an unsupported 8-cation-layer Hf₀.₅Zr₀.₅O₂ (100) slab cleaved from the tetragonal P42/nmc phase (3 HCl adsorbed on each side of the slab per 37 Å² cell, Hf and Zr on alternating planes, indexed to a 3.6 × 3.6 × 5.2 Å bulk cell) was studied in r2SCAN on r2SCAN+rVV10 geometries (remark: not checked against measurements; the bare film is only metastable), where its energy of adsorption on the initially bare film, per HCl (negative when energetically favoured) equals -1.531 eV. Within HSE06 at r2SCAN's lattice, vanadium (V, which isn't a vacancy) on Si's site next to interstitial H in 4H-SiC (P63mc) (4H polytype, charge -1, nearly C3v symmetry, local vibrational mode: the 3rd highest of 3) is found to have an ω_harm of 1212 cm^-1. The etch step (*N)2(*NH)Si(NH2) + HF(g) + H2O(g) → (*N)2SiF(NH2)···*NH2 + H2O(g) (HF adding across the Si-N back bond (to *NH), with H2O as the proton's relay) on amorphous Si₃N₄ slab bearing 4.3 NH₂ and 4.3 NH per square nanometer of surface (Si site (starting bonds N 1.71, N 1.71, N 1.81, N 1.85 Å), cell area 1.16 nm²) was studied in rev-vdW-DF2//r2SCAN+rVV10 (remark: not checked against measurements; its edge-sharing tetrahedra may be unusually reactive; one patch of a glass that a learned potential made; one site of one small amorphous model; other bonds change too; the surface is metastable, as it has a lower form), where its ΣE(isolated products) − ΣE(isolated reactants) equals -2.64 eV. interstitial H near the interface of amorphous Al2O3 on monolayer WSe2 (0.4 Å into the monolayer WSe2 from interface 2, bonded to 1 O at charge +1, bonded to 1 Al at charge -1, Fermi level at the VBM of monolayer WSe2, against H2 molecules) was studied in r2SCAN+rVV10 (remark: one site in one model; a charge may be bound only by the small cell; not checked against measurements), where its ΔEf, charge state 0 equals 1.86 eV. Within ωB97X-D3(BJ), the gas-phase TS for protolytic formation of Ta(NH₂)₃Cl₂ from Ta(NH₂)₂Cl₃ and NH₃ with release of HCl (on the singlet potential energy surface) is found to have a magnitude of the imaginary wavenumber of 454 cm^-1 and a Hirshfeld charge of the first reactant fragment of -0.06 e. Within rev-vdW-DF2, the reaction cyclo[C(CH2CH3)(SiH3)CHCHCHCH]* → (EtCp)* + SiH3* on Ni/Si-terminated NiSi(010) (axes b < a < c) (remark: this method missed its lab check) is found to have an activation barrier relative to the adsorbed reactant of 1.33 eV and a TS energy vs. gas-phase reactant of -1.39 eV. the aqueous cleavage of the Ti-O bond of Ti(OH)F2-OTi(OH)3 (a cluster model of TiO2) by H3PO4 (3 further explicit waters, etchant at 1 mol/L, a path on which the metal first binds the new group) was studied in LC-ωPBE-D3(BJ)/SMD//B3LYP-D4 (remark: this method missed its lab check; the change with temperature is unreliable; the metal has fewer neighbors than in many solids, so may react far more easily than its film; the metal may hold too few waters; ωB97M-V's barriers on metals are below measured ones; forms with a further bridge, which can be much lower, were left out), where its decadic logarithm of the Eyring–Polanyi rate per bond in s⁻¹ at 80 °C with etchant at 1 mol dm⁻³ equals 4.5 and its decadic logarithm of the Eyring–Polanyi rate per bond in s⁻¹ at 160 °C with etchant at 1 mol dm⁻³ equals 5.9. A surface Al atom (bonded to 6 Al, and to Cl of the adsorbate; 0.3 Å above the adsorbate-free surface's top heavy atom) beside the adsorbed product of the step TiCl4 → TiCl3* + Cl* on bare Al(111) (coverage 0.91 per nm²) was studied in PBEsol ΔSCF on r2SCAN+rVV10 geometries (remark: its lab check passed, but had no case like this; the product may have lower forms), where its BE(Al 2p3/2) relative to the Fermi edge with single-line experimental calibration equals 73.06 eV and its Al 2p3/2 relative binding energy (substrate line set to zero) equals 0.42 eV.